First-principles data

orthorhombic Cs2GeI2Cl2 (Fmm2, No. 42) was studied in r²SCAN, where its ε_∞ (r2SCAN) equals 3.63.

MgHg(CO3)2 (R-3) was studied in r²SCAN, where its ε_∞ (r2SCAN) equals 3.34.

Within r²SCAN, AgTcO4 (Pmn21) is found to have an ε_∞ (r2SCAN) of 4.37.

Within r²SCAN, monoclinic ZnBe(SeCN)4 (P21, No. 4) is found to have an ε_∞ (r2SCAN) of 3.08.